Q: What does r²SCAN give for the Co-Mn complex formed by replacing two Cu atoms with one Co and one Mn in copper [Fm-3m] (108-site supercell, 4.38 Å apart, on lattice sites 4.37 Å apart, sharing 2 host neighbours, parallel moments) (remark: a lower filling of the d orbitals may be missing)?
A: The μ(Co) is 1.88 Bohr magnetons and the μ(Mn) is 3.93 Bohr magnetons.